DFT (r2SCAN) run on Hf vacancy defect on the FeB-type HfSi(110) surface terminated by both Hf and Si atoms, bulk-truncated surface (remark: not checked against measurements; a lower path may exist; another, rearranged cut of this plane is lower; this ideal face wouldn't be stable in equilibrium) finished: Vineyard attempt frequency across [001] = 36 THz, unstable-mode frequency at the saddle point, across [001] (magnitude) = 1.9 THz
DFT (r2SCAN) run on Ru adatom on Ru/Si-terminated Pnma Ru2Si(010), bulk-truncated surface (remark: not checked against measurements; its lowest form is Ru on Si's site plus Si adatom; may include the magnetism of the slab's underside; uses lower magnetic states in which it wasn't relaxed; this ideal face wouldn't be stable in equilibrium) finished: ν0 along [100] from the Vineyard formula = 4.6 THz, absolute value of the imaginary vibrational frequency at the transition state, along [100] = 1.5 THz
DFT (r2SCAN) run on the Al adatom on Ca-terminated C15 Al2Ca(100), ideal cut, lowest-energy termination (remark: not checked against measurements; uses lower magnetic states in which it wasn't relaxed; this ideal face wouldn't be stable in equilibrium) finished: Vineyard attempt frequency (along the slower of two perpendicular surface axes) = 27 THz, magnitude of the saddle's imaginary frequency (along the slower of two perpendicular surface axes) = 3.1 THz
DFT (r2SCAN) run on Si atom adsorbed on the Si termination of ThSi2-type LaSi2(101), surface atoms repositioned to the most stable arrangement identified in the cell of the ideal termination (remark: not checked against measurements; a lower path may exist) finished: ν0 along [010] from the Vineyard formula = 11 THz, absolute value of the imaginary vibrational frequency at the transition state, along [010] = 2.7 THz
DFT (r2SCAN) run on Sc vacancy defect on the CrB-type ScSi(010) surface terminated by both Sc and Si atoms, ideal surface with the energetically preferred termination (remark: not checked against measurements; uses lower magnetic states in which it wasn't relaxed) finished: ν0 along [001] from the Vineyard formula = 25 THz, absolute value of the imaginary vibrational frequency at the transition state, along [001] = 3.7 THz
DFT (r2SCAN) run on the Si vacancy on Pd/Si-terminated Fe2P-type Pd2Si(11-21), top atoms shifted to the lowest form found in the cut's own cell (remark: not checked against measurements; the vibrations may not be converged with the k-points; a lower path may exist; may depend on the cell's size; the crystal distorts easily, so it may depend on the cell; may be far off, as the crystal is nearly unstable; an unusually large prefactor, for which the harmonic approximation is untested) finished: ν0 along [11-2] from the Vineyard formula = 3800 THz
DFT (r2SCAN) run on the Al adatom on Al-terminated L12 Al3Lu(110), ideal cut, lowest-energy termination (remark: not checked against measurements; this ideal face wouldn't be stable in equilibrium) finished: Vineyard attempt frequency across [001] = 38 THz, unstable-mode frequency at the saddle point, across [001] (magnitude) = 1.7 THz
DFT (r2SCAN) run on the Ta adatom on Si/Ta-terminated CuAl2-type Ta2Si(101), ideal cut, lowest-energy termination (remark: not checked against measurements; its lowest form is Ta on Si's site plus Si adatom; this ideal face wouldn't be stable in equilibrium) finished: ν0 along [-1-11] from the Vineyard formula = 57 THz, absolute value of the imaginary vibrational frequency at the transition state, along [-1-11] = 1.2 THz
DFT (r2SCAN) run on Pd adatom on the Si-terminated (011) surface of MnP-type PdSi, ideal surface with the energetically preferred termination (remark: not checked against measurements; this ideal face wouldn't be stable in equilibrium) finished: Vineyard attempt frequency across [100] = 16 THz, unstable-mode frequency at the saddle point, across [100] (magnitude) = 1.3 THz
DFT (r2SCAN) run on the Al vacancy on Al/Ru-terminated Os2Al3-type Ru2Al3(112), ideal cut, lowest-energy termination (remark: not checked against measurements; this ideal face wouldn't be stable in equilibrium; uses lower magnetic states in which it wasn't relaxed) finished: ν0 along [-110] from the Vineyard formula = 53 THz, absolute value of the imaginary vibrational frequency at the transition state, along [-110] = 2.7 THz
DFT (r2SCAN) run on single Al adatom on the Al-terminated (101) surface of D0_22-Al3Hf, ideal surface with the energetically preferred termination (remark: not checked against measurements) finished: Vineyard attempt frequency across [010] = 130 THz, unstable-mode frequency at the saddle point, across [010] (magnitude) = 2.5 THz
DFT (r2SCAN) run on CoSi (P213), Si vacancy (remark: not checked against measurements; the vibrations' electronic state is unsure) finished: ν0 (Vineyard) = 13 THz
DFT (r2SCAN) run on Al vacancy on Al-terminated θ-CuAl2(211), ideal surface with the energetically preferred termination (remark: not checked against measurements; this ideal face wouldn't be stable in equilibrium) finished: ν0 along [-111] from the Vineyard formula = 21 THz, absolute value of the imaginary vibrational frequency at the transition state, along [-111] = 1.5 THz
DFT (r2SCAN) run on Al adatom on Al-terminated L12 Al3Sc(210), ideal surface with the energetically preferred termination (remark: not checked against measurements; this ideal face wouldn't be stable in equilibrium) finished: Vineyard attempt frequency across [001] = 32 THz, unstable-mode frequency at the saddle point, across [001] (magnitude) = 3.3 THz
DFT (r2SCAN) run on vacant Si site on the Si-terminated (111) facet of TiSi2 in the C54 structure, ideal cut, with a the shortest axis and c the longest (remark: not checked against measurements; another, rearranged cut of this plane is lower; the path runs obliquely to this direction) finished: ν0 along [-110] from the Vineyard formula = 14 THz, absolute value of the imaginary vibrational frequency at the transition state, along [-110] = 2.1 THz